First-principles data

Formula & Symmetry & Method & Remark & Energy of mixing from In2Ga4Te5Se and In2Al4Te5Se in the Cm structure [meV/atom] \\
\hline
In$_2$Al$_3$GaTe$_5$Se & Cm & MS-B86bl & doubtful: it includes the strain energy of another functional's geometry & -7.825 \\